First-principles data

Compound & Symmetry & Method & Result \\
\hline
Na2BaPbBr6 & #146 & r2SCAN+rVV10 & ΔEf -1.75 eV atom⁻¹ \\
Rb2LiBiF6 & #225 & r2SCAN + SOC & SOC-induced valence-band spin splitting 0.00 meV; valence-band linear Rashba/Dresselhaus spin-splitting coefficient 0.00 eV Å; magnitude of the conduction-band spin splitting 0.00 meV; SOC-induced spin-splitting parameter α (conduction band) 0.00 eV Å \\
Sr2MgZn3 & #69 & r2SCAN meta-GGA & absorptive part of the interband relative permittivity at 0.5 eV 48; absorptive part of the interband relative permittivity at 0.75 eV 21; absorptive part of the interband relative permittivity at 1 eV 21; absorptive part of the interband relative permittivity at 1.25 eV 17; absorptive part of the interband relative permittivity at 1.5 eV 10; absorptive part of the interband relative permittivity at 2 eV 5.5 \\
Hg2GeO4 & #70 & r2SCAN meta-GGA & hole effective mass along [100] 2.4 mₑ; effective hole mass along the crystallographic c axis 3.0 mₑ; hole effective mass along b 6.6 mₑ \\
nickel pyroarsenate & #1 & r2SCAN+U & DOS effective mass md* of the conduction band 0.39 mₑ; Nc at 300 K 6.1e+18 per cm³; spacing of the two lowest conduction bands in the spin channel of the CBM 0.57 eV; effective mass (holes) 35 mₑ; density of states effective mass of holes 13 mₑ; effective valence band density of states (300 K) 1.2e+21 per cm³ \\
ZrIrGa2 & #63 & r2SCAN meta-GGA & K0 161 GPa \\
HfZrGe2O8 & I-4m2 & r2SCAN meta-GGA & rate of change of the band gap with pressure 32.8 meV/GPa; calculated dE_g/d ln V -7.04 eV; calculated hydrostatic deformation potential of the lowest direct gap (dE/d ln V) -7.04 eV; modulus of hydrostatic compression 215 GPa \\
MnRhIr3 & #8 & r2SCAN meta-GGA & N(EF) 0.84 per eV per atom \\